OFR2 run on trirutile Ta2VO6, substitutional Ge impurity at the O site (site 1 of 2), site fraction 1/24 (remark: not the ground state) finished: net spin moment of the cell = 12 μB, largest spin moment on one atom = 2.443 μB
DFT-r2SCAN run on Ti4GeSi (P4/mcc) finished: formation energy = -0.7 eV/atom
DFT-r2SCAN run on Ni2AgCuAl6 (P3m1) finished: lattice constant a = 4.124 Å, lattice constant c = 10.00 Å
HSE03 run on La2Cu2O5 (Pbam), (100) surface, 5.4 Å film (remark: doubtful: it includes the strain energy of another functional's geometry) finished: surface energy = 1.4 J/m2
DFT-PBEsol run on MgLa2NbO6 (R-3) finished: volume = 13 Å³/atom
DFT-HSE06 run on Sc6Bi3Te2S (C2/m) finished: volume = 25 Å³/atom
HISS run on InGa3N3As (010) surface (Cm), 5.2 Å thick film finished: theoretical smallest direct gap = 1.781 eV
DFT-PBEsol run on Hf5C4N (C2/m) (remark: without LO-TO splitting) finished: highest zone-center phonon frequency = 673 cm-1